formula, symmetry, system, functional, maximum first-shell bond length around cobalt [Å], relative change in the (001) interplanar spacing [%]
In3Pd4Co, P2/m, under biaxial strain of -0.8% in the (001) plane, PBEsol, 2.931, 1.145